compound, case, functional, remark, result
gas-phase reaction Ru(dmbd)(CO)2 + Si(OH)(NH2)3 → RuH(OSi(NH2)3)(dmbd)(CO)2, "second reactant: a molecular model of a silanol on nitride; surface modeled: silicon nitride; dmbd: 2,3-dimethylbutadiene", PW6B95-D3(BJ)//ωB97X-D3(BJ), "not checked against measurements; the new group bends back onto the metal, which a surface may not allow; the path may end in a higher isomer of the product", reaction enthalpy at 298 K -24.6 kJ/mol
hydrogenated amorphous silicon carbide (SiC:H) with 42% H (modelled as Si40C44H60), "reaction Si-C + H2 → Si-H + H-C of one molecule with one Si-C bond, at one 1.88 Å bond picked as typical, with the attacked Si bonded to 4 C, and the leaving C to 2 H and 2 Si at angles of 107°, 108° and 111° to the bond", r²SCAN on r²SCAN+rVV10 geometries, not checked against measurements; the glass is a bond-switching model, energy of the molecule beside the bond before it reacts (relative to the free gas and the empty glass) -0.01 eV